First-principles data

Zn at the grain boundary of a Σ13 (510)[001] symmetric tilt bicrystal of bcc Mo, substitutional at Mo site, 3.95 solute atoms/nm² / LAK + Landauer transport (remark: the same calculation in r2SCAN missed its lab check on pure metals' clean boundaries; the solute changed the boundary's structure; may not be converged) / additional specific resistance due to the solute 0.302 fΩ m² / area-specific resistance 0.927 fΩ m² / mean electron reflectance 52.6 % / Landauer–Büttiker conductance per unit area 0.5668 ×10¹⁵ S/m²
H at the Σ3 (111)[1-10] symmetric tilt grain boundary in bcc W, interstitial solute, areal density 1.44 nm⁻² / r2SCAN + Landauer transport (remark: this method missed its lab check on pure metals' clean boundaries; may not be converged) / additional specific resistance due to the solute 0.030 fΩ m² / area-specific resistance 1.50 fΩ m² / mean electron reflectance 56.0 % / Landauer–Büttiker conductance per unit area 0.3726 ×10¹⁵ S/m²